First-principles data

Compound, Symmetry, System, Functional, Remark, Result
reduced-density amorphous InGaZnO4 (ρ = 5.24 g cm⁻³), -, "O atom (bonded to 2 In and 1 Ga; 2.70 Å from the defect) at an O vacancy holding two H (charge 0; as two H on metals; the missing O was bonded to 2 Ga and 1 Zn; nearest metals Ga at 1.9 Å, Zn at 2.1 Å, Ga at 2.2 Å, In at 3.4 Å and Ga at 3.7 Å)", r²SCAN, such values missed their lab check; a learned potential made the glass, ¹⁷O quadrupole coupling constant (C_Q) 5.69 MHz; EFG asymmetry parameter η 0.48
"Ru(0001), with a quarter layer of O in hcp hollows (2×2)", -, "N atom (in C2H6N; bonded to 2 C, and to 2 Ru of the surface) of the adsorbed product of the step SiMe3(NMe2) → SiMe3* + NMe2*, coverage 0.99 per nm²", r2SCAN ΔSCF on r2SCAN+rVV10 geometries, not checked against measurements; the product may have lower forms, "N 1s core-level shift vs. N bound to 2 C and Si in gas-phase DMATMS after adding the work function of the adsorbate-free surface -0.14 eV; ΔBE_initial(N 1s) vs. N bonded to 2 C and Si in Me3SiNMe2(g), with Φ of the adsorbate-free surface added 3.19 eV; final-state term of ΔEB(N 1s) relative to N bonded to 2 C and Si in gaseous (CH3)3SiN(CH3)2 (adsorbate-free work function φ added to the surface EB) -3.33 eV"
Si, Fd-3m, "struck Si lattice atom, PKA bonded to 4 Si, 144-atom supercell, T = 0 K, recoil about 3° off [-3-1-1] and 57° from the direction to a bonded neighbor, impact parameter 0.2 Å with the Si atom 4.5 Å ahead, single trajectory at a PKA energy of 22.6 eV", r2SCAN molecular dynamics, "from the last frame, without relaxing", "final N_vac(Si) 1; number of displaced atoms remaining (interstitial, off-site or antisite) 2; number of same-species replacements 1; final displacement of the primary knock-on atom 4.3 Å"
"SiO2(101) (α-cristobalite, single SiOH: 4.9 nm⁻²)", -, "Ti atom (bonded to 4 O, and to O of the surface) of intact adsorbed Ti(OEt)4, coverage 0.61 × 10¹⁴ cm⁻²", HSE06 ΔSCF on r2SCAN+rVV10 geometries, "its lab check passed, but had no case like this; its calibration, in a metal, may not carry over; less sure for a transition metal in a compound", "Ti 2p3/2 core ionization energy (relative to the vacuum level of the surface with no adsorbate, calibrated using one experimental peak) 462.78 eV"
bare Mo(110), -, "reaction MoCp2H2 → MoH(C5H5)2* + H* (MoCp2H2 = bis(cyclopentadienyl)dihydridomolybdenum), 1.12 nm² cell", r2SCAN+rVV10, the saddle may be that of another motion, dTS(Mo–H) of the bond cleaved in the reaction 1.85 Å; minimum possible magnitude of the transition state's imaginary frequency 59 cm⁻¹; ZPE correction to ETS (reference: separated reactants) -0.24 eV
amorphous indium gallium zinc oxide with an atomic ratio of In:Ga:Zn = 1:1:2, -, "O atom (bonded to 1 In, 1 Ga and 2 Zn at 1.89 to 2.18 Å), undefected host, quenched structure no. 4", LAK on r2SCAN geometries, such values missed their lab check; a learned potential made the glass, ¹⁷O quadrupole coupling constant (C_Q) 1.85 MHz
LuZn2, Imma, "r2SCAN structure, axes a < b < c", r2SCAN + SOC, -, "ballistic-limit conductance per cross-sectional area, current crossing the (001) plane 0.448 ×10¹⁵ S/m²; ballistic-limit conductance per cross-sectional area, current crossing the (100) plane 0.586 ×10¹⁵ S/m²; ballistic-limit conductance per cross-sectional area, current crossing the (010) plane 0.528 ×10¹⁵ S/m²; ballistic-limit conductance per cross-sectional area, current crossing the (110) plane 0.587 ×10¹⁵ S/m²; ballistic-limit conductance per cross-sectional area, current crossing the (101) plane 0.568 ×10¹⁵ S/m²; ballistic-limit conductance per cross-sectional area, current crossing the (011) plane 0.515 ×10¹⁵ S/m²"
aqueous oxidation of the Si-Si bond of Si(OSiH3)2(SiH3)-SiH3 (a cluster model of silicon under its native oxide) by H2O2, -, "3 more waters included explicitly, 1 mol dm⁻³ etchant, oxidation proceeds stepwise", r2SCAN-D4/SMD//B3LYP-D4, "this method missed its lab check; in ωB97M-V/SMD it lies below a neighboring minimum, so is no barrier from that side", free energy of TS1 (Si–O formation with H transfer) relative to the isolated reactants at 25 °C 55.5 kJ mol⁻¹
"second transition state in the aqueous cleavage of the Si-O bond of Si(OH)-O at a corner of the cage Si4O6, whose other corners bear H (a cluster model of SiO2) by water", -, "3 further explicit waters, in pure water, associative path; at this point: H transfer", ωB97M-V/SMD//B3LYP-D4, -, Wiberg bond index of the Si–O bond to the leaving group 0.54; net atomic charge of the silicon centre from intrinsic atomic orbitals 1.86 e; leaving O atom charge (IAO) -1.03 e
the aqueous cleavage of the Si-H bond of Si(GeH3)F2-H (a cluster model of SiGe) by HF, -, "3 further explicit waters, etchant at 1 mol/L, associative path", DLPNO-CCSD(T)/CBS//B3LYP-D4 plus ωB97M-V/SMD solvation, this method missed its lab check, Gibbs free energy of association of the separated reactants into the reactant complex at 25 °C 31.9 kJ mol⁻¹; ΔG(separated reactants → intermediate adduct) at 25 °C 23.4 kJ mol⁻¹; free energy of the second transition state (Si–H bond breaking and hydrogen transfer) with respect to the isolated reactants at 25 °C 62.4 kJ mol⁻¹; G(product complex) − G(separated reactants) at 25 °C -63.3 kJ mol⁻¹
gas-phase reaction PbH3 → PbH2 + H, -, -, r2SCAN-D4//PBE0-D3(BJ), -, bond strength as the dissociation enthalpy at T = 298 K 145.1 kJ mol⁻¹
complexation of aqueous [Hf(OH)4(H2O)2] by CH4N2O to form [Hf(CH4N2O)(OH)4(H2O)] with loss of H2O, -, "ligand, in any protonation state: urea", ωB97M-V/SMD//B3LYP-D4 with 12 explicit outer waters plus a DLPNO-CCSD(T) correction found without them, "not checked against measurements, and ωB97M-V/SMD's mean absolute error on binding constants is 1.8 log units", decimal logarithm of the equilibrium constant K at 25 °C 0.8
4H-SiC, P63mc, "Se on C's site, 4H polytype, hexagonal (h) C site, neutral, 1e20 defects/cm³, averaged over directions", HSE06 (partly with r2SCAN force constants) + T-matrix and Boltzmann transport, "the same calculation in r2SCAN missed its lab check; from a small supercell, whose images affect the defect strongly", lattice thermal conductivity κL at 200 K 283 W/m-K; lattice thermal conductivity κL at 400 K 130 W/m-K; lattice thermal conductivity κL at 600 K 90.2 W/m-K
pristine (110) facet of W, -, "ordered monolayer of the amine C8H19N (R-NH2 → RNH2*, R = octyl), 4.72 × 10¹⁴ molecules/cm², 1 per cell", optB88-vdW on rev-vdW-DF2 geometries, not checked against measurements, "per-molecule reaction energy ΔEr (from the uncoated surface and gaseous reactant, ΔEr < 0 favorable) -1.95 eV"
porous carbon-doped oxide (SiCOH) with a methyl-to-silicon ratio of 2:3 (Si27C18O45H54 supercell), -, "one He atom, lowest-energy site in one cell, centered 2.72 Å from the nearest atom of the pristine glass, shortest contact He–H 2.75 Å", PBE0-D3(BJ) on r2SCAN+rVV10 geometries, not checked against measurements; the glass is a bond-switching model, "solution energy (relative to the free gas, negative if bound) -0.04 eV"
the gas-phase dissociation GaH(OtBu)⁺ → GaH⁺ + OtBu, -, -, ωB97M-V//ωB97X-D3(BJ), not checked against measurements, energy of dissociation at 0 K 4.09 eV